DFT results

crystal  case  theory  remark  d_min(Co–Co) [Å]  longest Co–Co bond length [Å]  Co–Al bond length to the adsorbate [Å]
clean Co(0001)  surface Co atom (bonded to 9 Co, and to Al of the adsorbate; 0.2 Å above the adsorbate-free surface's top heavy atom; one of 2 alike) beside the adsorbed product of the step AlHMe2 → AlMe2* + H*, adsorbate coverage of 1.19 per nm²  r2SCAN+rVV10  the product may have lower forms  2.47  2.52  2.48